Formula, System, Method, Remark, Result
interstitial H in amorphous In-Ga oxide (In:Ga = 1:5), "180-atom sample no. 7, Fermi level at the conduction band minimum, against ½H2", HSE06 (relaxed in HSE06), a learned potential made the glass; not checked against measurements; includes a lasting rearrangement of the glass, "formation energy at the most stable site (charge -1, as a hydroxyl beside two trapped electrons) 0.15 eV"
oxygen vacancy (V_O) in amorphous gallium zinc oxide with Ga:Zn = 1:2, "Δμ = 0 relative to ½O2, EF = CBM, sample 7 with 156 atoms", HSE06 (relaxed in HSE06), a learned potential made the glass; not checked against measurements, formation energy at the most stable site (charge +2) 2.98 eV; formation energy at the most stable site (charge 0) 2.82 eV
interstitial hydrogen in low-density amorphous InGaZnO4 (5.24 g/cm³), "Δμ = 0 relative to ½H2, EF = CBM, sample 8 with 168 atoms", HISS, a learned potential made the glass; not checked against measurements, "formation energy at the most stable site (charge +1) -0.75 eV; formation energy at the most stable site (charge -1, counting only the hydride at -1) 0.28 eV"
an O vacancy in amorphous In-Ga-Zn oxide (In:Ga:Zn = 1:4:1), "mean over samples, Fermi level at the conduction band minimum, against ½O2", r2SCAN meta-GGA, a learned potential made the glass; not checked against measurements, formation energy at the most stable site (charge +2) 2.59 eV; formation energy at the most stable site (charge 0) 2.83 eV
O-vacancy defect in a-In-Ga-Zn-O of metal composition In:Ga:Zn = 3:1:2 (atomic), "Δμ = 0 relative to ½O2, EF = CBM, sample 7 with 168 atoms", HSE06 (relaxed in HSE06), a learned potential made the glass; not checked against measurements, formation energy at the most stable site (charge +2) 1.45 eV; formation energy at the most stable site (charge 0) 2.71 eV
"hydrogen interstitial defect in a-In-Zn-O, In/Zn = 1/3", "Δμ = 0 relative to ½H2, EF = CBM, sample 4 with 153 atoms", HSE06 hybrid DFT, a learned potential made the glass; not checked against measurements, "formation energy at the most stable site (charge +1) -0.94 eV; formation energy at the most stable site (charge -1, counting only the hydride at -1) 1.08 eV"
interstitial H in amorphous In-Ga-Zn oxide (In:Ga:Zn = 2:2:1), "168-atom sample no. 7, Fermi level at the conduction band minimum, against ½H2", HSE06 hybrid DFT, a learned potential made the glass; not checked against measurements; includes a lasting rearrangement of the glass, "formation energy at the most stable site (charge -1, as a hydroxyl beside two trapped electrons) 0.00 eV"
hydrogen interstitial defect in amorphous In-Ga-Zn oxide of metal composition In:Ga:Zn = 10:1:1, "Δμ = 0 relative to ½H2, EF = CBM, sample 6 with 177 atoms", HSE06 hybrid DFT, a learned potential made the glass; not checked against measurements; includes a lasting rearrangement of the glass, "formation energy at the most stable site (charge -1, as a hydroxyl beside two trapped electrons) 1.28 eV"
hydrogen interstitial defect in amorphous In-Ga-Zn oxide of metal composition In:Ga:Zn = 1:3:6, "Δμ = 0 relative to ½H2, EF = CBM, sample 1 with 154 atoms", HSE06 (relaxed in HSE06), a learned potential made the glass; not checked against measurements, "formation energy at the most stable site (charge +1) -0.85 eV; formation energy at the most stable site (charge -1, counting only the hydride at -1) -0.20 eV; formation energy at the most stable site (charge -1, as a hydroxyl beside two trapped electrons) -0.50 eV"
interstitial H in amorphous In-Sn-Zn oxide (In:Sn:Zn = 3:1:2), "145-atom sample no. 1, Fermi level at the conduction band minimum, against ½H2", HSE06 (relaxed in HSE06), a learned potential made the glass; not checked against measurements; includes a lasting rearrangement of the glass, "formation energy at the most stable site (charge -1, as a hydroxyl beside two trapped electrons) -0.07 eV"
"hydrogen interstitial defect in a-In-Zn-O, In/Zn = 5/1", "Δμ = 0 relative to ½H2, EF = CBM, sample 7 with 174 atoms", r2SCAN meta-GGA, a learned potential made the glass; not checked against measurements, "formation energy at the most stable site (charge +1) -1.65 eV; formation energy at the most stable site (charge -1, counting only the hydride at -1) 1.09 eV"
interstitial H in amorphous In-Zn oxide (In:Zn = 1:1), "162-atom sample no. 1, Fermi level at the conduction band minimum, against ½H2", HISS, a learned potential made the glass; not checked against measurements; includes a lasting rearrangement of the glass, "formation energy at the most stable site (charge -1, as a hydroxyl beside two trapped electrons) -0.82 eV"
hydrogen interstitial defect in amorphous In-Ga-Zn oxide of metal composition In:Ga:Zn = 1:1:4, "Δμ = 0 relative to ½H2, EF = CBM, sample 5 with 156 atoms", HSE06 (relaxed in HSE06), a learned potential made the glass; not checked against measurements; includes a lasting rearrangement of the glass, "formation energy at the most stable site (charge -1, as a hydroxyl beside two trapped electrons) 0.09 eV"
an O vacancy in amorphous In-Ga-Zn oxide (In:Ga:Zn = 5:1:6), "162-atom sample no. 1, Fermi level at the conduction band minimum, against ½O2", DD-PBE0, a learned potential made the glass; not checked against measurements, formation energy at the most stable site (charge +2) 1.97 eV; formation energy at the most stable site (charge 0) 2.50 eV
interstitial H in amorphous In-Ga oxide (In:Ga = 1:2), "180-atom sample no. 4, Fermi level at the conduction band minimum, against ½H2", HSE06 hybrid DFT, a learned potential made the glass; not checked against measurements, "formation energy at the most stable site (charge +1) -1.07 eV; formation energy at the most stable site (charge -1, counting only the hydride at -1) 0.55 eV"
O-vacancy defect in a-In-Ga-Zn-O of metal composition In:Ga:Zn = 1:2:1 (atomic), "Δμ = 0 relative to ½O2, EF = CBM, sample 3 with 171 atoms", DD-PBE0, a learned potential made the glass; not checked against measurements; corrected for the glass's own relaxation, formation energy at the most stable site (charge +2) 3.46 eV